Calculated properties

Ni4Al intermetallic (I4/m) | DFT-r2SCAN | nearest neighbours (Ni–Ni): 2.45 Å | nearest neighbours (Ni–Al): 2.47 Å
ScNiCuGa intermetallic (F-43m) | DFT-r2SCAN | nearest neighbours (Ni–Ga): 2.63 Å | nearest neighbours (Sc–Cu): 2.63 Å | nearest neighbours (Sc–Ni): 2.63 Å
Bi3O4F (C2/c) | DFT-r2SCAN | nearest neighbours (Bi–O): 2.09 Å | nearest neighbours (Bi–F): 2.52 Å
Y5RuIr4 intermetallic (P4/mmm) | DFT-r2SCAN | nearest neighbours (Y–Ru): 2.94 Å | nearest neighbours (Y–Ir): 2.95 Å
Ba5MgAg2 intermetallic (I4/mcm) | DFT-r2SCAN | nearest neighbours (Ag–Ag): 3.02 Å | nearest neighbours (Ba–Ag): 3.53 Å | nearest neighbours (Ba–Mg): 3.90 Å
Co5ZnAl4 intermetallic (P4/mmm) | DFT-r2SCAN | nearest neighbours (Co–Al): 2.43 Å | nearest neighbours (Co–Zn): 2.48 Å
Ca3Ag3Sn (C2/m) | DFT-r2SCAN | nearest neighbours (Ag–Sn): 2.75 Å | nearest neighbours (Ag–Ag): 2.76 Å | nearest neighbours (Ca–Ag): 3.17 Å
magnesium rhodium silicide Mg2RhSi2 (P4/mbm) | DFT-r2SCAN | nearest neighbours (Si–Si): 2.36 Å | nearest neighbours (Rh–Si): 2.44 Å | nearest neighbours (Mg–Si): 2.66 Å